Simulation summary

[DFT (r2SCAN)] ZnPdCe in P-62m: Zn 3d electron count per atom (filled states) = 10, DOS-weighted average of E − EF over occupied Zn 3d states = -7.21 eV
[DFT (r2SCAN)] ZnRhMn2 in F-43m: Mn 3d electron count per atom (filled states) = 5.6, DOS-weighted average of E − EF over occupied Mn 3d states = -3.20 eV, Rh 4d electron count per atom (filled states) = 8.7, DOS-weighted average of E − EF over occupied Rh 4d states = -2.54 eV, Zn 3d electron count per atom (filled states) = 10, DOS-weighted average of E − EF over occupied Zn 3d states = -7.30 eV
[r2SCAN+rVV10] CuFr5PoO2 in P4/mmm: Cu 3d electron count per atom (filled states) = 9.5, centre of gravity of the occupied Cu 3d states with respect to the top of the valence band = -2.00 eV, Po 6p electron count per atom (filled states) = 5.2, centre of gravity of the occupied Po 6p states with respect to the top of the valence band = -1.63 eV, O 2p electron count per atom (filled states) = 5.3, centre of gravity of the occupied O 2p states with respect to the top of the valence band = -2.20 eV
[r2SCAN+U+rVV10] VAgCs2Br6 in Fm-3m: Cs 5p electron count per atom (filled states) = 6.0, centre of gravity of the occupied Cs 5p states with respect to the top of the valence band = -6.72 eV, Ag 4d electron count per atom (filled states) = 9.9, centre of gravity of the occupied Ag 4d states with respect to the top of the valence band = -2.14 eV, V 3d electron count per atom (filled states) = 3.4, centre of gravity of the occupied V 3d states with respect to the top of the valence band = -1.54 eV
[DFT (r2SCAN)] SnMnNb6 in Pm-3: Sn 5p electron count per atom (filled states) = 2.8, DOS-weighted average of E − EF over occupied Sn 5p states = -3.47 eV
[r2SCAN+rVV10] C16H14Cl2N4OZn in P-1: Zn 3d electron count per atom (filled states) = 10, centre of gravity of the occupied Zn 3d states with respect to the top of the valence band = -5.46 eV, C 2p electron count per atom (filled states) = 2.8, centre of gravity of the occupied C 2p states with respect to the top of the valence band = -4.87 eV, O 2p electron count per atom (filled states) = 4.2, centre of gravity of the occupied O 2p states with respect to the top of the valence band = -4.69 eV
[r2SCAN+rVV10] SrSc2Te4 in Cmcm: Sc 3d electron count per atom (filled states) = 1.7, centre of gravity of the occupied Sc 3d states with respect to the top of the valence band = -2.50 eV, Te 5s electron count per atom (filled states) = 1.8, centre of gravity of the occupied Te 5s states with respect to the top of the valence band = -10.85 eV, Te 5p electron count per atom (filled states) = 4.9, centre of gravity of the occupied Te 5p states with respect to the top of the valence band = -2.43 eV
[r2SCAN+U+rVV10] MnKAsCl6 in P312: K 3p electron count per atom (filled states) = 6.0, centre of gravity of the occupied K 3p states with respect to the top of the valence band = -11.81 eV, Mn 3d electron count per atom (filled states) = 5.2, centre of gravity of the occupied Mn 3d states with respect to the top of the valence band = -2.46 eV, As 4s electron count per atom (filled states) = 2.0, centre of gravity of the occupied As 4s states with respect to the top of the valence band = -8.94 eV